First-principles data

r2SCAN meta-GGA predicts that monoclinic FeGeSe (space group P2_1/c) has an effective hole mass along a direction tilted 6° from the normal to the a–b plane of 2.0 m0, an effective hole mass parallel to b of 3.0 m0 and a hole effective mass at 6° from the a axis of 7.4 m0.
r2SCAN meta-GGA gives K2CdPH (space group P21/m) an effective hole mass parallel to b of 0.21 m0 and a mh* along c of 16 m0.
r2SCAN meta-GGA predicts that monoclinic SnPb2F8 (space group C2/m) has a valence-band hole effective mass at an angle of 7° to c of 1.3 m0, an effective hole mass parallel to b of 2.9 m0 and a valence-band hole effective mass at an angle of 7° to the reciprocal axis a* of 6.8 m0.
r2SCAN+rVV10 predicts that monoclinic SnHfS3 (space group P2_1/m) has a hole effective mass at 11° from the a axis of 0.19 m0, an effective hole mass along a direction tilted 11° from the normal to the a–b plane of 0.96 m0 and an effective hole mass parallel to b of 1.2 m0.
r2SCAN+rVV10 predicts that triclinic C16H10N2O3 (space group P-1) has an effective mass of holes in a direction inclined at 18° to [1−10] of 2.0 m0 and an effective mass of holes in a direction inclined at 24° to [110] of 5.9 m0.
r2SCAN meta-GGA predicts that monoclinic YLa2Cs3O6 (space group C2/m) has an effective mass of holes in a direction inclined at 17° to [10−1] of 1.8 m0, an effective hole mass parallel to b of 4.0 m0 and an effective mass of holes in a direction inclined at 10° to [101] of 8.9 m0.
r2SCAN meta-GGA gives rhombohedral PtCdBi2O6 (space group R3) an ab-plane hole mass of 1.9 m0 and a mh* along c of 4.4 m0.
r2SCAN+rVV10 predicts that triclinic Nd2(C2O4)3·6H2O (space group P-1) has a m*h,a of 1.5 m0.
r2SCAN+U predicts that orthorhombic V3BO6 (space group Pnma) has an effective hole mass parallel to b of 3.3 m0, a m*h,a of 3.6 m0 and a mh* along c of 8.7 m0.
r2SCAN meta-GGA gives Cs3LaF7 (space group Cm) a m*h,a of 1.4 m0, a hole effective mass perpendicular to the ab plane of 21 m0 and an effective hole mass parallel to b of 29 m0.
r2SCAN meta-GGA predicts that tetragonal Na2Cm2Ti3O10 (space group I4/mmm) has an ab-plane hole mass of 3.3 m0.
r2SCAN meta-GGA predicts that monoclinic Cu2AmO10P2 (space group C2/m) has a mh* along c of 1.5 m0 and an effective hole mass parallel to b of 2.1 m0.
r2SCAN meta-GGA gives monoclinic Cr2CaO7 (space group P2_1) a valence-band hole effective mass at an angle of 2° to c of 13 m0 and an effective hole mass parallel to b of 15 m0.
r2SCAN+rVV10 predicts that monoclinic CrAgSrTe3 (space group P2_1/m) has an effective hole mass parallel to b of 0.18 m0, a valence-band hole effective mass at an angle of 3° to the reciprocal axis a* of 0.89 m0 and a valence-band hole effective mass at an angle of 3° to c of 2.5 m0.
r2SCAN+rVV10 predicts that rhombohedral GdTlSeS (space group R3m) has an ab-plane hole mass of 0.57 m0 and a mh* along c of 0.21 m0.
r2SCAN meta-GGA gives Lu6UO12 (space group R-3) an ab-plane hole mass of 2.8 m0 and a mh* along c of 14 m0.
r2SCAN+rVV10 gives tetragonal NbTl2FrS4 (space group I-42m) an ab-plane hole mass of 0.63 m0 and a mh* along c of 2.3 m0.
r2SCAN+rVV10 gives Cs2LaUSe4 (space group P2/m) a m*h,a of 1.2 m0, an effective hole mass parallel to b of 5.0 m0 and a hole effective mass perpendicular to the ab plane of 33 m0.
r2SCAN meta-GGA predicts that tetragonal Ni2ZrMgSb2 (space group I-42d) has an ab-plane hole mass of 0.45 m0 and a mh* along c of 0.42 m0.
r2SCAN meta-GGA gives trigonal SnRh2Tl2S6 (space group P-31m) an ab-plane hole mass of 2.5 m0 and a mh* along c of 0.37 m0.
r2SCAN+U gives LiTiSi2O6 (space group C2/c) a valence-band hole effective mass at an angle of 2° to c of 9.1 m0 and an effective hole mass parallel to b of 15 m0.
r2SCAN meta-GGA gives monoclinic RbMnC3N3 (space group P2_1/c) a hole effective mass at 18° from the a axis of 2.4 m0, an effective hole mass parallel to b of 2.5 m0 and an effective hole mass along a direction tilted 18° from the normal to the a–b plane of 3.4 m0.
r2SCAN+rVV10 gives Ra3SrTe4 (space group Cmmm) an effective hole mass parallel to b of 0.71 m0, a mh* along c of 0.73 m0 and a m*h,a of 0.75 m0.
r2SCAN+rVV10 gives rhombohedral TlKI2 (space group R-3m) an ab-plane hole mass of 1.9 m0 and a mh* along c of 0.77 m0.
r2SCAN+U gives rhombohedral TiNiBi2O6 (space group R3) an ab-plane hole mass of 2.4 m0 and a mh* along c of 12 m0.
r2SCAN+U predicts that orthorhombic PbNiSe2O6 (space group Pnma) has a m*h,a of 6.8 m0, an effective hole mass parallel to b of 7.3 m0 and a mh* along c of 8.3 m0.
r2SCAN+U predicts that trigonal TlVS2O8 (space group P-3) has an ab-plane hole mass of 3.9 m0.
r2SCAN+rVV10 gives triclinic C13H11AgClN3 (space group P-1) an effective mass of holes in a direction inclined at 4° to [110] of 4.8 m0, an effective mass of holes in a direction inclined at 19° to [1−10] of 14 m0 and an effective hole mass along a direction tilted 13° from the normal to the a–b plane of 30 m0.
r2SCAN+rVV10 predicts that orthorhombic ZnLaBa2Se5 (space group Cmc2_1) has an effective hole mass parallel to b of 0.74 m0, a mh* along c of 3.5 m0 and a m*h,a of 4.5 m0.
r2SCAN meta-GGA gives Ca3MgNp2N6 (space group C2/m) an effective hole mass parallel to b of 1.7 m0 and a mh* along c of 13 m0.
r2SCAN+U predicts that triclinic Mo6Fe4Ca3O24 (space group P-1) has an effective mass of holes in a direction inclined at 7° to [111] of 2.9 m0, an effective mass of holes in a direction inclined at 17° to [10−1] of 6.4 m0 and an effective mass of holes at 16° to the b-axis of 13 m0.
r2SCAN+U gives La2NiIrO6 (space group P-1) an effective mass of holes at 12° to the b-axis of 2.6 m0, an effective mass of holes in a direction inclined at 13° to [1−11] of 2.9 m0 and an effective mass of holes in a direction inclined at 16° to [10−1] of 8.6 m0.